crystal; symmetry; case; method; remark; result; expt.
tetragonal dihafnium nitride; P42/mnm; (001) in-plane biaxial strain of +1%; PBEsol; -; "electronic DOS in a window of about ±0.2 eV centered on the Fermi energy 0.414 states/eV per atom; strain energy 4.017 meV atom⁻¹; ⟨σ∥⟩ (tension positive) 4.253 GPa"; -
TiNbN2; P4/mmm; -1% uniaxial strain along [110]; r2SCAN; -; "electronic DOS in a window of about ±0.2 eV centered on the Fermi energy 0.435 states/eV per atom; average band velocity magnitude at EF 8.305 10⁵ m/s"; -
rhombohedral Al2NP; R3m; uniaxially strained by +2% along [1-100]; PET-MAD-S 1.6 (machine-learned potential); -; lowest Γ-point phonon frequency excluding acoustic modes (imaginary reported as negative) 166.4 cm^-1; -
trigonal Ti3Ta2Nb3C4; P3m1; -; LDA; -; electronic DOS in a window of about ±0.4 eV centered on the Fermi energy 0.716 states/eV per atom; -
hexagonal AuPbO2; P63/mmc; -; PBE; -; electronic DOS in a window of about ±0.2 eV centered on the Fermi energy 0.363 states/eV per atom; -
Mo3W5N8; C2/m; -; PBE; -; electronic DOS in a window of about ±0.4 eV centered on the Fermi energy 0.430 states/eV per atom; -
orthorhombic sodium germanate; Cmc21; at the lattice parameters of Na2SiO3; PBEsol; -; "lowest Γ-point phonon frequency excluding acoustic modes (imaginary reported as negative) 127.5 cm^-1; average electronic part of the relative permittivity 2.760; isotropically averaged refractive index n(λ → ∞) 1.661"; unstrained Na2GeO3 (orthorhombic, Cmc21): refractive index 1.59 (at 589 nm, single value)
tetragonal titanium dioxide; P42/nmc; at the lattice parameters of ZrO2; PET-OMat-S (machine-learned potential); without LO-TO splitting; highest phonon wavenumber at q = 0 (without LO–TO splitting) 544 cm^-1; unstrained TiO2 (rutile, P42/mnm): highest zone-centre phonon 826 cm⁻¹ (B2g, highest Raman-active mode)
W2S3Se; -; isolated sheet; LDA; doubtful; IP 5.58 eV; -
orthorhombic CaLaAl8; Cmmm; -; AM05; -; electronic DOS in a window of about ±0.2 eV centered on the Fermi energy 0.487 states/eV per atom; -
rock-salt tungsten carbide; -; -; r2SCAN; doubtful: it includes the strain energy of another functional's geometry; E − E(WC-type) 470.3 meV atom⁻¹; -
BiIn2SbTe6; -; isolated sheet, uniaxial strain of -1% parallel to the shortest primitive vector; HSEsol; doubtful: the step to a band edge, which was taken from another method's bands, may not hold here; calculated smallest valence-to-conduction band gap at the same k-point 0.503 eV; -
tetragonal PZT 50/50; P4mm; uniaxially strained by -3% along [001]; CHGNet 0.3.0+D3(BJ) (machine-learned potential); -; atomic volume 13.7 A^3/atom; -
monoclinic VBrCl; Cm; at 2 GPa; PBE+D3(BJ); -; "largest Cl–ligand distance in the first coordination shell 2.458 Å; ΔV/V -6.529 %"; -
HfZrTa2O8; P-4m2; -; SevenNet-l3i5 (machine-learned potential); without LO-TO splitting; highest phonon wavenumber at q = 0 (without LO–TO splitting) 595 cm^-1; -
LiAgSbNbO6; R3; -; PBE0; -; calculated band gap 3.73 eV; -
triclinic cesium strontium chloride; P1; -; HSE06@PBE; -; calculated band gap 6.27 eV; -
CdI2-type hafnium diselenide; -; (0001) in-plane biaxial strain of -1.5%; LDA; -; "strain energy 5.209 meV atom⁻¹; ⟨σ∥⟩ (tension positive) -1.986 GPa"; -
tetragonal Au2In; I4/mmm; -; PBEsol; -; ΔEf -0.16 eV atom⁻¹; -
cubic cesium silver antimony bromide; -; (001) in-plane biaxial strain of -3%; r2SCAN; -; calculated band gap 0.87 eV; unstrained Cs2AgSbBr6 (double perovskite, Fm-3m): band gap 1.64 eV (indirect)
trigonal Ge2SbAsTe5; P3m1; -; PBE; doubtful: it includes the strain energy of another functional's geometry; ΔEf -0.07 eV atom⁻¹; -
orthorhombic RhCo3; Cmmm; (010) in-plane biaxial strain of +0.8%; revPBE; -; "electronic DOS in a window of about ±0.2 eV centered on the Fermi energy 1.289 states/eV per atom; spin polarization ratio near the Fermi energy -61.13 %; largest on-site spin moment 1.844 Bohr magnetons"; -
orthorhombic Mo2RuIrO8; Cmmm; -; PBE; -; atomic volume 11.1 A^3/atom; -
orthorhombic NbV2Si6; C222; at 6 GPa; PBEsol; -; "lattice parameter along the a axis 4.598 Å; lattice parameter b 7.900 Å; cell parameter along the c axis 6.357 Å; calculated density 5.226 g cm⁻³; mean nearest-neighbour (NN) spacing 2.470 Å; minimum distance from V to its nearest neighbors 2.468 Å"; -